Calculated properties

ordered HgTe₀.₂₅Se₀.₇₅ (space group I4̄2m, #121) by hybrid DFT (HSE06) -> calculated band gap 0.00 eV
MgAl₂Ge₂ (space group P3̄m1, #164) by hybrid DFT (HSE06) -> calculated band gap 0.00 eV
ordered GaSb₀.₁₂₅As₀.₈₇₅ (space group F4̄3m, #216) by G0W0 with spin-orbit coupling -> calculated band gap 0.84 eV
Ca₁₂Be₁₇O₂₉ (space group F4̄3m, #216) by hybrid DFT (HSE06) -> calculated band gap 5.05 eV